1. thallium niobium oxide (Tl4Nb2O7) (P-3m1): r²SCAN+rVV10 energy cost of exfoliation per unit area (ΔE_exf) 40.6 meV/Å^2, E_exf 102 meV/atom, rigid-layer exfoliation energy 58.9 meV/Å^2
2. K2Sn(NH2)6 (R-3), (11-20) face, H-terminated, with H, H, N, H, H, 2 N and H beneath, from the bulk band edges: hybrid DFT (HSE06) ionization potential 5.38 eV